Calculated properties

Calculations on gaseous CH2I (name: iodomethyl radical) with ωB97M-V without VV10//ωB97X-D3(BJ) (remark: not checked against measurements) yield a mean static electronic polarisability of 7.16 Å^3.

Calculations on gaseous NI2 (name: nitrogen diiodide) with ωB97M-V without VV10//ωB97X-D3(BJ) (remark: not checked against measurements) yield a mean static electronic polarisability of 12.2 Å^3.

With ωB97M-V without VV10//ωB97X-D3(BJ), we obtain for gaseous VF5 (name: vanadium pentafluoride) (remark: not checked against measurements) a mean static electronic polarisability of 6.05 Å^3.

With ωB97M-V without VV10//ωB97X-D3(BJ), we obtain for gaseous Si(vinyl)4 (name: tetravinylsilane) (remark: not checked against measurements) a mean static electronic polarisability of 18.6 Å^3.

Calculations on gaseous NEt (name: ethylnitrene) with ωB97M-V without VV10//ωB97X-D3(BJ) (remark: not checked against measurements) yield a mean static electronic polarisability of 5.12 Å^3.

Calculations on gaseous BrF3 (name: bromine trifluoride) with ωB97M-V without VV10//ωB97X-D3(BJ) (remark: not checked against measurements) yield a mean static electronic polarisability of 4.71 Å^3.

With ωB97M-V without VV10//ωB97X-D3(BJ), we obtain for gaseous Hf(NH2)3 (name: triamidohafnium) (remark: not checked against measurements) a mean static electronic polarisability of 12.5 Å^3.

Calculations on gaseous Mo(CO)5(PF3) (name: pentacarbonyl(trifluorophosphine)molybdenum) with ωB97M-V without VV10//ωB97X-D3(BJ) (remark: not checked against measurements) yield a mean static electronic polarisability of 21.9 Å^3.

With ωB97M-V without VV10//ωB97X-D3(BJ), we obtain for gaseous SiOCl2 (name: dichlorooxosilicon) (remark: not checked against measurements) a mean static electronic polarisability of 7.94 Å^3.

Calculations on gaseous TiI3 (name: titanium triiodide) with ωB97M-V without VV10//ωB97X-D3(BJ) (remark: not checked against measurements) yield a mean static electronic polarisability of 21.6 Å^3.

Calculations on gaseous AlCl3(NH3) (name: amminetrichloroaluminium) with ωB97M-V without VV10//ωB97X-D3(BJ) (remark: not checked against measurements) yield a mean static electronic polarisability of 11.2 Å^3.

Calculations on gaseous Ir(EtCp)(CO)2 (name: dicarbonyl(ethylcyclopentadienyl)iridium) with ωB97M-V without VV10//ωB97X-D3(BJ) (remark: not checked against measurements) yield a mean static electronic polarisability of 20.9 Å^3.